Sc5Ni4Rh (space group P4/mmm); DFT (r2SCAN); interband ε2 (3 eV): 11; interband ε2 (5 eV): 12
K4In2Si8O21 (space group P21/c, #14); DFT (r2SCAN); elastic constant (C44): 42.1 GPa; elastic constant (C55): 23.2 GPa; elastic constant (C66): 35.4 GPa; elastic constant (C15): 8.4 GPa; elastic constant (C25): -1.0 GPa; elastic constant (C35): 17.0 GPa
ZrVO4 (space group Cmmm, #65); r2SCAN+U; mean spins with what they induce (V): 1 μB
La2RhAu3 (space group Pmm2, #25); DFT (r2SCAN); volume: 24.2 Å³/atom
TiVAl2 (space group P4/mmm); DFT (r2SCAN); formation energy: -0.37 eV/atom
BaAgInTe3 (space group P21/m, #11); r2SCAN+rVV10; elastic constant (C44): 19.6 GPa; elastic constant (C55): 17.2 GPa; elastic constant (C66): 23.7 GPa; elastic constant (C15): -1.4 GPa; elastic constant (C25): 0.9 GPa; elastic constant (C35): 2.8 GPa
KAc2(IO6)(O2) (space group P2/m); r2SCAN shifted to the HSE06 gap; onset of direct absorption at 1 per μm: 4.16 eV; theoretical onset above band gap: 0.40 eV; onset of direct absorption at 10 per μm: 5.35 eV; direct absorption at 589 nm: 0.00 per μm; efficiency of an ideal solar cell 0.5 μm thick by direct absorption: 0.0 %
Ba2PdGe3 (space group Fmmm, #69); DFT (r2SCAN); mean Bader charge (Ba): 1.27 e; mean Bader charge (Pd): -0.77 e; mean Bader charge (Ge): -0.59 e
CrCuAl2 (space group P4/mmm, #123); DFT (r2SCAN); nearest neighbours (Cr–Al): 2.61 Å; nearest neighbours (Cu–Al): 2.61 Å
scheelite-type NdAsO4; hybrid DFT (HSE06) (remark: 4f levels left out); theoretical band gap: 6.21 eV
Zn2(O2)F4 (space group Cm); hybrid DFT (HSE06); theoretical least direct gap: 4.77 eV
C14H14O5 (space group P-1, #2); r2SCAN+rVV10; mean Bader charge (C): 0.36 e; mean Bader charge (H): 0.06 e; mean Bader charge (O): -1.18 e